An O atom (bonded to 3 Ga at 1.83 to 1.89 Å) in amorphous Ga2O3 (pristine structure from quench run 4) was studied in HSE06 on r2SCAN geometries (remark: such values missed their lab check; a learned potential made the glass), where its NQCC C_Q for ¹⁷O equals 6.74 MHz.
Sc on In's site in bixbyite In2O3 (Ia-3) (charge 0, on the In site with 6 O at 2.13 to 2.23 Å) was studied in r²SCAN, where its mean Bader charge per atom for 2 O atoms lying 4.3 Å from the defect center equals -1.28 e.
A Br-for-O substitution in m-HfO2 (energetically preferred configuration in each charge state) was studied in HSE (remark: not checked against measurements), where its trace of the relaxation volume tensor for q = +1, EF at the VBM equals 7.1 Å3, its relaxation volume at charge +1, Fermi level at the bottom of the conduction band equals 7.2 Å3, its rate of change of the formation energy with equibiaxial tensile strain in (001), charge +1, Fermi level at the top of the valence band equals -295 meV/% and its dE^f/dε under [100] uniaxial tension, charge state +1, EF = EV equals -1 meV/%.
Diffusion of interstitial He in Cu (Fm-3m, No. 225) (path: the lowest for long-range travel) was studied in GGA-PBEsol, where its migration barrier equals 0.06 eV.
Within DFT-LDA, HfO2 (polar orthorhombic Pca2₁) doped with Ca on 3.12% of the cation sublattice and charge-balanced by vacancies on 1.56% of O sites (coherent with the (001) plane of the polar phase at +1% biaxial strain, in its own most stable orientation, one SQS supercell (Hf31CaO63)) (remark: not checked against measurements) is found to have a theoretical bandgap (counting any defect levels) of 3.62 eV.
Within ωB97X-D3(BJ), gaseous YCl3(OMe2) (name: trichloro(dimethyl ether)yttrium) is found to have a vibrational zero-point energy of 2.328 eV.
Within PBE0-D3(BJ)//ωB97X-D3(BJ), the gas-phase dissociative ionization e⁻ + NiF(dmap) → NiF⁺ + dmap + 2 e⁻ (dmap: 1-dimethylamino-2-propoxo) (remark: not checked against measurements) is found to have a reaction threshold energy from thermochemistry at 0 K of 13.64 eV.
MoO2Cl2 adsorbed on a full inhibitor layer of hexafluoroacetylacetone (enol) (bound by Hhfac + NH2* → C5HO2F6* + NH3; 1.7 per nm²) on amorphous Si3N4 with 4.3 NH2 and 4.3 NH per nm² (1.16 nm² cell, gas at 10 Pa) was studied in transition-state theory on r2SCAN+rVV10 (remark: not checked against measurements; one patch of a glass that a learned potential made; the slab has a lower form; with estimated vibrations), where its log10(θ) at adsorption-desorption equilibrium for the intact molecule, 400 °C, reactions ignored equals -9.8.